B3LYP-D4/C-PCM with 12 explicit outer waters run on aqueous [HfF3(OH)3]²⁻, octahedral, singlet finished: mean bond length from Hf to F = 2.067 Å, mean bond length from Hf to hydroxide = 2.093 Å, number of hydrogen bonds donated to the outer waters = 3, number of hydrogen bonds accepted from the outer waters = 10
B3LYP-D4/C-PCM with 12 explicit outer waters run on [HfF7]3- in aqueous media, capped trigonal prismatic, singlet finished: mean bond length from Hf to F = 2.093 Å, number of hydrogen bonds donated to the outer waters = 0.00, number of hydrogen bonds accepted from the outer waters = 12